{"formula": "CaAg2Sn3 intermetallic", "sg": "P6/mmm", "case": "on the lattice of BaAg2Sn3", "xc": "BLYP", "density of states within about 0.2 eV of the Fermi level [states/eV per atom]": 0.468}
{"formula": "Ga4N3As", "sg": "Pmm2", "xc": "HSE", "density of states within about 0.2 eV of the Fermi level [states/eV per atom]": 0.039}
{"formula": "PtTiS3Se", "sg": "P3m1", "case": "+1.6% biaxial strain in the (0001) plane", "xc": "DFT-LDA", "density of states within about 0.2 eV of the Fermi level [states/eV per atom]": 0.366, "energy relative to the unstrained cell [meV/atom]": 4.914, "mean in-plane stress, positive in tension [GPa]": 2.729}
{"formula": "CuCa2O2F2", "sg": "I4/mmm", "xc": "DFT-LDA", "density of states within about 0.2 eV of the Fermi level [states/eV per atom]": 0.106}
{"formula": "Ta3NbW2C3 (tantalum niobium tungsten carbide)", "sg": "P3m1", "xc": "TM", "density of states within about 0.2 eV of the Fermi level [states/eV per atom]": 0.350}
{"formula": "Cu8Ga intermetallic", "sg": "I4/mmm", "xc": "vdW-DF-cx", "density of states within about 0.2 eV of the Fermi level [states/eV per atom]": 0.296}
{"formula": "WCu2Ni", "sg": "I4/mmm", "xc": "r²SCAN", "density of states within about 0.2 eV of the Fermi level [states/eV per atom]": 0.601, "mean Fermi velocity [10⁵ m/s]": 2.920}
{"formula": "Ta5Zr intermetallic", "sg": "Cmmm", "xc": "DFT-LDA", "density of states within about 0.2 eV of the Fermi level [states/eV per atom]": 1.534}
{"formula": "Ge4Si", "sg": "I4/mmm", "xc": "HSE", "density of states within about 0.2 eV of the Fermi level [states/eV per atom]": 0.300}
{"formula": "SrAl2", "sg": "P4/nmm", "xc": "GGA-PBEsol", "density of states within about 0.2 eV of the Fermi level [states/eV per atom]": 0.286, "Drude plasma energy (mean over directions) [eV]": 2.254, "Drude plasma energy (in the basal plane) [eV]": 2.598, "resistivity times mean free path, ρλ (mean over directions) [10⁻¹⁶ Ω m²]": 45.64, "resistivity times mean free path, ρλ (in the basal plane) [10⁻¹⁶ Ω m²]": 38.02}
{"formula": "LaAg2Al2 intermetallic", "sg": "I4/mmm", "xc": "SOGGA11", "density of states within about 0.2 eV of the Fermi level [states/eV per atom]": 0.660}
{"formula": "Hf2ZrVN4 (hafnium zirconium vanadium nitride)", "sg": "P3m1", "xc": "HSE", "density of states within about 0.2 eV of the Fermi level [states/eV per atom]": 0.330}
{"formula": "Ta2CN", "sg": "P3m1", "case": "-1% biaxial strain in the (0001) plane", "xc": "r²SCAN", "density of states within about 0.2 eV of the Fermi level [states/eV per atom]": 0.542, "mean Fermi velocity [10⁵ m/s]": 3.678, "energy relative to the unstrained cell [meV/atom]": 2.678, "mean in-plane stress, positive in tension [GPa]": -3.117}
{"formula": "Co2FeGa intermetallic", "sg": "P4/mmm", "xc": "r2SCAN+SOC", "density of states within about 0.2 eV of the Fermi level [states/eV per atom]": 0.406, "largest spin moment on one atom [μB]": 2.950, "largest orbital moment on one atom, in size [μB]": 0.041}
{"formula": "TiAuIn2 intermetallic", "sg": "P4/mmm", "case": "-3.6% uniaxial strain along [001]", "xc": "mTASK", "density of states within about 0.2 eV of the Fermi level [states/eV per atom]": 0.501, "mean Fermi velocity [10⁵ m/s]": 4.690}
{"formula": "Zr2Hf2CN3", "sg": "Pmm2", "case": "on the lattice of Hf2Ti2CN3", "xc": "WC", "density of states within about 0.2 eV of the Fermi level [states/eV per atom]": 0.270}
{"formula": "ZrTiPd", "sg": "P4/nmm", "case": "+0.8% biaxial strain in the (001) plane", "xc": "rSCAN", "density of states within about 0.2 eV of the Fermi level [states/eV per atom]": 0.764}
{"formula": "AgIrCaBaN", "sg": "Imma", "xc": "GGA-PBEsol", "density of states within about 0.2 eV of the Fermi level [states/eV per atom]": 0.408}
{"formula": "Ti4LiCu", "sg": "Cmmm", "xc": "r²SCAN", "density of states within about 0.2 eV of the Fermi level [states/eV per atom]": 0.671}
{"formula": "BaLa2Se3 (barium lanthanum selenide)", "sg": "P-3m1", "case": "+2.4% shear strain between [11-20] and [0001]", "xc": "GGA-PBEsol", "density of states within about 0.2 eV of the Fermi level [states/eV per atom]": 0.467, "energy relative to the unstrained cell [meV/atom]": 2.687, "shear stress [GPa]": 1.228}
{"formula": "ZrHf2B6 (zirconium hafnium boride)", "sg": "P6/mmm", "xc": "r2SCAN-L", "density of states within about 0.2 eV of the Fermi level [states/eV per atom]": 0.095}
{"formula": "ScSbSe", "sg": "P4/nmm", "case": "+4.5% uniaxial strain along [001], other dimensions held", "xc": "HISS+SOC", "density of states within about 0.2 eV of the Fermi level [states/eV per atom]": 0.354, "energy relative to the unstrained cell [meV/atom]": 16.29, "uniaxial stress, positive in tension [GPa]": 4.463}
{"formula": "CuInSn intermetallic", "sg": "R-3m", "xc": "r2SCAN+D3(BJ)-ATM", "density of states within about 0.2 eV of the Fermi level [states/eV per atom]": 0.347}
{"formula": "AlIn2P2As", "sg": "P-3m1", "xc": "HSE", "density of states within about 0.2 eV of the Fermi level [states/eV per atom]": 0.294}